subsurface interstitial S under the Si-terminated IrSi(011) surface, axes b < a < c, 1.3 S atoms/nm², most stable site 2.15 to 4.3 Å deep by BEEF-vdW on rescaled rev-vdW-DF2 geometries (remark: the same calculation in rev-vdW-DF2 missed its lab check on pure metals; a whole plane shifted sideways, so it may depend on the slab's size) -> E_abs(S) relative to gas-phase H2S minus H2 (negative = energetically favorable) 2.79 eV, energy referenced to sulfur adsorbed on the surface 3.84 eV
subsurface carbon occupying an interstitial position in Si-terminated ZrSi2(021), axes c < a < b, 1.6 C atoms/nm², most stable site up to 2.58 Å deep by BEEF-vdW on rescaled rev-vdW-DF2 geometries (remark: the same calculation in rev-vdW-DF2 missed its lab check on pure metals; a host atom moved far off its site) -> E_abs(C) relative to gas-phase CH4 minus 2 H2 (negative = energetically favorable) 2.19 eV, energy referenced to carbon adsorbed on the surface 0.66 eV
subsurface sulfur occupying an interstitial position in Sc-terminated ScSi(010), axes c < a < b, 1.7 S atoms/nm², most stable site 2.15 to 4.3 Å deep by rev-vdW-DF2 (remark: this method missed its lab check on pure metals; metastable, as a structure with a displaced host atom lies over 1 eV lower) -> E_abs(S) relative to gas-phase H2S minus H2 (negative = energetically favorable) 0.29 eV, energy referenced to sulfur adsorbed on the surface 2.56 eV
subsurface interstitial Cl under the N-terminated ε-TaN(10-11) surface, 1.2 Cl atoms/nm², most stable site 2.15 to 4.3 Å deep by BEEF-vdW on rescaled rev-vdW-DF2 geometries (remark: the same calculation in rev-vdW-DF2 missed its lab check on pure metals; metastable, as a structure with a displaced host atom lies lower) -> Cl absorption energy relative to gas-phase HCl − ½ H2 (negative = exothermic) 7.47 eV, energy referenced to chlorine adsorbed on the surface 9.84 eV
atomic carbon occupying a subsurface interstice of the stepped Rh(211) facet, 1.4 C atoms/nm², most stable site up to 2.15 Å deep by RPBE on rescaled rev-vdW-DF2 geometries (remark: the same calculation in rev-vdW-DF2 missed its lab check on pure metals) -> E_abs(C) relative to gas-phase CH4 minus 2 H2 (negative = energetically favorable) 1.90 eV, energy referenced to carbon adsorbed on the surface 0.68 eV
subsurface silicon occupying an interstitial position in Pt(111), 2.1 Si atoms/nm², most stable site up to 2.15 Å deep by BEEF-vdW on rescaled rev-vdW-DF2 geometries (remark: the same calculation in rev-vdW-DF2 missed its lab check on pure metals; metastable, as a structure with a displaced host atom lies lower) -> absorption energy (Si taken from solid Si, negative if exothermic) -1.50 eV, energy referenced to silicon adsorbed on the surface 0.00 eV
interstitial O beneath the TiN(100) surface, 1.4 O atoms/nm², most stable site 2.15 to 4.3 Å deep by BEEF-vdW on rescaled rev-vdW-DF2 geometries (remark: the same calculation in rev-vdW-DF2 missed its lab check on pure metals) -> E_abs(O) relative to gas-phase H2O minus H2 (negative = energetically favorable) 4.13 eV, energy referenced to oxygen adsorbed on the surface 4.78 eV
subsurface H interstitial in RuAl(110) (Al/Ru termination), 1.3 H atoms/nm², most stable site up to 2.15 Å deep by r²SCAN+rVV10 on rescaled rev-vdW-DF2 geometries (remark: the same calculation in rev-vdW-DF2 missed its lab check on pure metals; the slab may have a lower magnetic state) -> absorption energy of H relative to ½ H2(g) (negative = exothermic) 0.30 eV, energy referenced to hydrogen adsorbed on the surface 1.10 eV
subsurface interstitial S under the Si-terminated NbSi2(10-12) surface, 1.0 S atoms/nm², most stable site 2.15 to 4.3 Å deep by BEEF-vdW on rescaled rev-vdW-DF2 geometries (remark: the same calculation in rev-vdW-DF2 missed its lab check on pure metals; metastable, as a structure with a displaced host atom lies over 1 eV lower) -> E_abs(S) relative to gas-phase H2S minus H2 (negative = energetically favorable) 4.02 eV, energy referenced to sulfur adsorbed on the surface 6.04 eV
subsurface H interstitial in Ti5Si3(0001) (Si/Ti termination), 2.1 H atoms/nm², most stable site up to 2.15 Å deep by BEEF-vdW on rescaled rev-vdW-DF2 geometries (remark: the same calculation in rev-vdW-DF2 missed its lab check on pure metals) -> absorption energy of H relative to ½ H2(g) (negative = exothermic) -0.37 eV, energy referenced to hydrogen adsorbed on the surface 0.83 eV